Computed values

a SrS(100)/SrTiO<sub>3</sub>(100) stack was studied in r2SCAN+rVV10, where its work of interfacial separation equals 0.711 J m⁻², its shortest interatomic distance across the interface equals 2.47 Å and its dipole-induced potential shift at the interface equals -0.432 eV.
Within r2SCAN+rVV10, a tetragonal GeO<sub>2</sub>(100)/AlO<sub>2</sub>H(100) stack is found to have a work of interfacial separation of 2.02 J m⁻², a shortest interatomic distance across the interface of 1.97 Å and a dipole-induced potential shift at the interface of 1.47 eV.
an In(110)/RbI(110) stack, fit 3 was studied in r2SCAN+rVV10 (remark: this method failed a lab check: work of separation), where its work of interfacial separation equals 0.263 J m⁻².
Within r2SCAN+rVV10, an YOF(0001)/BAs(110) stack is found to have a work of interfacial separation of 0.657 J m⁻², a shortest interatomic distance across the interface of 1.46 Å and a dipole-induced potential shift at the interface of -1.60 eV.
Within r2SCAN+rVV10, a trigonal La<sub>2</sub>O<sub>3</sub>(0001)/La<sub>2</sub>O<sub>2</sub>S(0001) stack is found to have a work of interfacial separation of 2.14 J m⁻², a shortest interatomic distance across the interface of 2.39 Å and a dipole-induced potential shift at the interface of -0.226 eV.
Within r2SCAN+rVV10, Fm-3m Na2O(111) on R-3m Ba3As2O8(0001) is found to have a work of interfacial separation of 0.701 J m⁻², a shortest interatomic distance across the interface of 2.23 Å and a dipole-induced potential shift at the interface of -0.770 eV.
a NaCl(110)/SnWO<sub>4</sub>(010) stack was studied in r2SCAN+rVV10, where its work of interfacial separation equals 0.263 J m⁻², its shortest interatomic distance across the interface equals 2.96 Å and its dipole-induced potential shift at the interface equals -0.164 eV.
Within r2SCAN+rVV10, Pnma NaMgF3(010) on P63mc GaN(11-20) is found to have a work of interfacial separation of 1.53 J m⁻², a shortest interatomic distance across the interface of 2.06 Å and a dipole-induced potential shift at the interface of -1.04 eV.